compound, symmetry, system, method, remark, result
amorphous oxide of In and Zn in the atomic ratio 1:5, -, "O atom (bonded to 4 Zn at 1.89 to 2.39 Å), quenched, defect-free, sample ID 2", r²SCAN, such values missed their lab check; a learned potential made the glass, ¹⁷O quadrupolar coupling constant C_Q 2.98 MHz; electric-field-gradient (EFG) asymmetry η 0.23
otherwise Cl-covered Ge(001)-2×1, -, "reaction BH3(g) → BH2* + H* (dissociative adsorption) at the two atoms of one dimer (bare Ge and bare Ge), 2.56 nm² cell", r2SCAN+rVV10, -, "R(B-Ge) in the transition-state geometry, new bond 2.05 Å; R(H-Ge) in the transition-state geometry, new bond 1.58 Å; d(B–H) at the TS (bond cleaved) 1.82 Å; lower limit of the transition-state imaginary frequency 360 cm^-1"
aqueous species Cu(C₄H₄NO₂)(H₂O)₄⁺, -, "square pyramidal, doublet, ligand bound by 1 amide N; ligand, in any protonation state: succinimidate", ωB97M-V/SMD//B3LYP-D4 with 12 explicit outer waters, -, total IAO charge on the outer water molecules 0.34 e
S at the Σ11 (113)[1-10] symmetric tilt grain boundary in fcc Cu, -, one solute atom per 0.85 nm², r²SCAN, not checked against measurements, "ΔE_seg,FS from substitutional bulk Cu, solute in as-cleaved position, negative if bound -2.18 eV"
cubic Ir, Fm3̄m, "chlorine at an interstitial site (Clᵢ), Cl₂ partial pressure of 1 bar, provided no compound precipitates", r²SCAN, "not checked against measurements; the small cell strains the interstitial, raising its energy", common logarithm of the equilibrium Cl-to-host atom ratio in solid solution at 100 °C -117.4; common logarithm of the equilibrium Cl-to-host atom ratio in solid solution at 400 °C -67.3; common logarithm of the equilibrium Cl-to-host atom ratio in solid solution at 800 °C -44.1
gas-phase dissociative electron attachment e⁻ + Ti(NMe2)(OH)3 → Ti(NMe2)(OH)2 + OH⁻, -, -, B2GP-PLYP-D3(BJ)//ωB97X-D3(BJ), not checked against measurements, "Eth (thermochemical, 0 K) 2.92 eV"
O vacancy with 2 La in place of 2 Hf beside it near the interface of monoclinic HfO2(001) on amorphous SiO2, -, "0.7 Å from interface 1, on the monoclinic HfO₂ side", HSE06, one site in one model; this method missed its lab check, "Et − EV (+2/0, m-HfO₂) 0.53 eV; Et − EV (0/-1, m-HfO₂) 5.30 eV; Et − EV (-1/-2, m-HfO₂) 5.63 eV"
tetragonal intermetallic SrPt₂Cd₄, P4₂/mnm, crystal structure from r2SCAN, LAK + Boltzmann transport with a constant mean free path, the same calculation in r2SCAN missed its lab check, Hall carrier concentration nH at 295 K (from the magnitude of the mean RH) 14.9 ×10²² cm⁻³; Hall mobility at 295 K normalized to a 1 nm mean free path 0.276 cm2/V·s
gas-phase reaction CH2CHCHCCCH2 → CH2CHCCCCH + H2, -, -, optB88-vdW//PBE0-D3(BJ), the same calculation in ωB97M-V missed its lab check on main-group barriers, enthalpy barrier at 298 K for one step 315.0 kJ/mol
bixbyite In2O3, Ia-3, "vacancy of In next to a vacancy of O, charge 0, spin 1/2, on the In site with 6 O at a mean 2.19 Å, about C1 symmetry, nucleus: In with 6 O at 2.05 to 2.28 Å, 2.28 Å from the atom with the most spin", HSE06, this charge is never the stable one; the isotropic part lacks core polarization, indium-115 isotropic HFC constant -54.0 MHz; axial hyperfine parameter b for indium-115 (with A∥ = a + 2b) -2.12 MHz
layered hexagonal (held flat) Al0.83Sc0.17N with Gd on 16.7% of the cation sites, -, "stress-free, one quasi-random Al32Sc8Gd8N48 cell", PBEsol, not checked against measurements, a-axis length 3.486 Å; cell parameter c 4.439 Å
cubic Al, Fm3̄m, "Mn_Al at the 1/2⟨110⟩ edge dislocation, slip vector 1/2⟨110⟩ on (111), line sense along ⟨112⟩, one defect per 9.8 Å of dislocation length", RPBE on PBEsol geometries, the same calculation in r2SCAN missed its lab check, "defect–dislocation binding energy, positive for attraction 0.09 eV"
"Te–Os pair (neutral atoms, isolated)", -, "lowest state found, referenced to the free atoms", scalar-relativistic Hartree-Fock, "not checked against measurements; lacks spin-orbit coupling, which matters here", pair interaction energy at an interatomic distance of 1.2 Å 136.8 eV; pair interaction energy at an interatomic distance of 1.3 Å 91.17 eV; pair interaction energy at an interatomic distance of 1.4 Å 60.65 eV; pair interaction energy at an interatomic distance of 1.5 Å 39.68 eV; pair interaction energy at an interatomic distance of 1.6 Å 25.75 eV; pair interaction energy at an interatomic distance of 1.8 Å 9.811 eV
amorphous oxide of In and Zn in the atomic ratio 1:2, -, "O atom (bonded to 2 In and 2 Zn at 2.01 to 2.23 Å), quenched, defect-free, sample ID 2", r2SCAN with semicore states, such values missed their lab check; a learned potential made the glass, ¹⁷O quadrupolar coupling constant C_Q 6.32 MHz
the reaction SiCl3N(C(CH3)(NCH(CH3)2))(CH(CH3)2)* → SiCl2N(C(CH3)(NCH(CH3)2))(CH(CH3)2)* + Cl* on Si-terminated NiSi2(111), -, -, harmonic transition-state theory on r2SCAN+rVV10//rev-vdW-DF2, the same calculation in rev-vdW-DF2 missed its lab check on barriers; the saddle is mainly another motion than the bond's breaking, "common logarithm of the rate constant of the back reaction in s⁻¹ per site, at 300 °C and unit coverages -5.5; base-10 logarithm of the reactive sticking coefficient at 300 °C -9.8"
AlN(101̄0) surface with one NH₂ bonded to each topmost Al atom and one H to each topmost N atom, -, "reaction N-AlMe(OiPr)* + N → N-Al(OiPr)(CH2)* + NH (hydrogen abstraction by a radical; following N-H* + AlMe2(OiPr) → N-AlMe(OiPr)* + CH4; the grafted Al is bonded to one N and one NH2 of the surface), lateral cell size 0.93 nm²", r2SCAN+rVV10, -, "ε_HOMO of the product slab relative to the vacuum level after removal of any volatile product -5.21 eV; E_LUMO of the reacted slab vs. vacuum (any gas-phase product removed) -2.51 eV; shift in the cell's dipole toward the vacuum after the step and purge of any gaseous product, referenced to the pre-step surface 0.01 e Å"